Compound & Symmetry & Functional & Result & expt. \\
\hline
moganite (SiO2) & C2/c & r2SCAN & high-frequency dielectric constant 2.38; lowest optical phonon frequency at Γ 65 cm-1; max. Gamma-point phonon frequency (incl. LO/TO splitting) 1253 cm-1 & SiO2 (amorphous): electronic permittivity 2.13 \\
cubic NaLi2Bi & Fm-3m & r2SCAN+rVV10 & shear modulus of elasticity 23 GPa; E 54 GPa & - \\
rhombohedral LuZnPO & R-3m & derived from AMSET without the carriers' screening of phonons (r2SCAN's bands fitted to HSE06's, with spin-orbit coupling), and from the phonons' Boltzmann equation (r2SCAN) & peak p-type ZT at 900 K with the lattice thermal conductivity scaled from 300 K 0.426 & - \\
orthorhombic CaFeOSe & Pnma & r2SCAN & B0 65 GPa & - \\